Simulation summary

[r²SCAN] molybdenum nitride (Mo2N) (space group I41/amd, #141), nitrogen-site gold: Bader charge of Au = -1.11 e, magnetic moment of Au = 0.0 μB, relaxation volume = 20.7 Å³, shortest Au-Mo distance = 2.39 Å, shortest Au-N distance = 2.86 Å